Computed values

* Mn2Ba2As2O(001) slab (space group C2/m, #12), outermost layer Ba, subsurface As, from the bulk band edges: r2SCAN ionization energy 3.02 eV
* sodium magnesium chloride (Na2MgCl4) (space group Pbam, #55), (010) face, outermost layer Na, subsurface Cl, from the bulk band edges: r2SCAN ionization energy 7.73 eV
* cesium niobium chloride (Cs3Nb2Cl9) (space group P63/mmc, #194), (0001) face, outermost layer Cs, subsurface 3 Cl, from the bulk band edges: HSE06 ionization energy 4.58 eV
* Cs2Ni(NO3)4 (space group P-1), (010) surface, ending in O (out of 3 O) over N, 2 O (out of 3 O) and O, from the bulk band edges: HSE06 ionization energy 7.81 eV
* Cd2Ge2AsP3(100) slab (space group C2, #5), outermost layer a half-occupied layer of P, subsurface CdGe, from the bulk band edges: r2SCAN ionization energy 5.38 eV
* GeSb2Te4 (space group Pbam), (100) surface, ending in Sb over Te and Te, from the bulk band edges: HSE06 ionization energy 4.47 eV
* Ni2Te3O8(110) slab (space group C2/c, #15), outermost layer O, subsurface Ni, from the bulk band edges: HSE06 ionization energy 6.87 eV
* barium lanthanum silver sulfide (Ba2LaAg5S6) (space group C2/m, #12), (10-1) face, outermost layer Ag, subsurface AgS, from the bulk band edges: HSE06 ionization energy 5.21 eV
* rubidium tin bromide (RbSn2Br5) (space group I4/mcm, #140), (001) face, outermost layer a half-occupied layer of Sn2Br, subsurface 2 Br, from the bulk band edges: HSE06 ionization energy 6.34 eV
* magnesium nickel oxide (MgNi2O4) (space group I41/a, #88), (110) face, outermost layer a half-occupied layer of Mg, subsurface O, from the bulk band edges: r2SCAN ionization energy 5.13 eV
* PbTeO3 (space group P41), (110) surface, ending in half a plane of Pb2Te2 over O, from the bulk band edges: HSE06 ionization energy 5.77 eV
* RbSbO2 (space group C2/c), (110) surface, ending in Rb over O, from the bulk band edges: r2SCAN ionization energy 3.33 eV
* N2H7VO5P(001) slab (space group P21, #4), outermost layer H, subsurface H, N and H, from the bulk band edges: HSE06 ionization energy 4.85 eV
* Zn4P6N12S(110) slab (space group I-43m, #217), outermost layer a half-occupied layer of P, subsurface 2 N, from the bulk band edges: r2SCAN ionization energy 7.26 eV
* Ga4Sb3As (space group I-42m), (101) surface, ending in half a plane of Sb over Ga, from the bulk band edges: r2SCAN+rVV10 ionization energy 4.69 eV
* barium yttrium iron oxide (Ba2YFe3O8) (space group P4/mmm, #123), (103) face, outermost layer a half-occupied layer of O, subsurface O and O, from the bulk band edges: HSE06 ionization energy 5.33 eV